Simulation summary

Within r²SCAN+rVV10, the reaction Se-Se + CH3OH → Se-OCH3 + H-Se of one molecule with one Se-Se bond in vitreous GeSe<sub>2</sub> (at one 2.36 Å bond picked for a low transition state, with the attacked Se bonded to 1 Ge and 1 Se, and the leaving Se to 1 Se and 1 Ge at an angle of 101° to the bond, in the product) (remark: a learned potential made the glass) is found to have a r(Se_attacked···Se_leaving) of 2.89 Å, a distance between the attacked Se and the O of the molecule of 1.88 Å, an interatomic distance between the reacting molecule's O and the migrating H of 5.35 Å and a leaving Se–transferred H separation of 1.48 Å.
Within PBEsol on HSE06 geometries, Pt on Si's site next to S on Si's site in diamond cubic Si (Fd-3m) (charge +1, spin 1/2, about C1 symmetry, nucleus: Si with 4 Si at 2.35 to 2.37 Å, 5.92 Å from the atom with the most spin) is found to have a local spin population from Voronoi analysis of 0.024 electrons.
Within HSE06 ΔSCF on r²SCAN+rVV10 geometries, an N atom (bonded to 2 H and C, and to Si of the surface; donating an H bond to O) of intact adsorbed (3-aminopropyl)triethoxysilane on amorphous SiO<sub>2</sub> with a surface fluorine density of 4.1 nm⁻² (at a coverage of 0.69/nm²) (remark: its lab check passed, but had no case like this; one small patch, and a learned potential made the glass; the surface is metastable, as it has a lower form) is found to have a BE(N 1s) relative to E<sub>vac</sub> of the surface prior to adsorption (single-line experimental calibration) of 406.32 eV.
Within RPBE//rev-vdW-DF2, CHCCCC* dissociation into CHCCC* and C* on the Al/Ru-terminated RuAl(110) surface is found to have an E<sub>TS</sub> − E<sub>IS</sub>, with the adsorbed reactant as initial state of 1.02 eV.
A Ga atom (bonded to 5 O; 3.46 Å from the defect) at interstitial H (charge -1; as a hydroxyl; nearest metals Ga at 2.3 Å, Ga at 2.7 Å, Ga at 2.7 Å, Ga at 2.7 Å and In at 2.8 Å) in amorphous InGaO_x (In/Ga = 1/5) was studied in LAK on r²SCAN geometries (remark: such values missed their lab check; a learned potential made the glass; metals trap two of the electrons, and in HSE06 such forms are almost never as stable as charge +1; includes a lasting rearrangement of the glass), where its NQCC C_Q for Ga-71 equals 25.6 MHz.
perovskite SrZrO3 with 2 Er for Zr and 1 O vacancy in 8 formula units (lowest arrangement found, stress-free, space group Pm, pseudocubic axes a ≤ b ≤ c) was studied in PBEsol (remark: not checked against measurements; the cell is polar, so this may be a frozen ferroelectric's response; includes local shifts around the defects), where its polarization estimated from nominal ionic charges equals 3.2 μC/cm².
The carbon–yttrium complex (C<sub>O</sub>–Y<sub>Zr</sub>) in monoclinic zirconia (charge 0, at a 3-fold site of O, C1 symmetry, local vibrational mode: the only one, mainly a stretch of O-C) was studied in r2SCAN, where its proportion of the vibrational mode's kinetic energy localised on the carbon of the defect equals 0.66 and its fraction of the mode's kinetic energy on one O atom 1.45 Å from the defect C atom equals 0.30.
Within PBEsol on r²SCAN geometries, interstitial Sb in Mo2C (Pbcn) (remark: not checked against measurements) is found to have a Sb defect formation energy (reference: elemental bulk Sb) of 7.38 eV.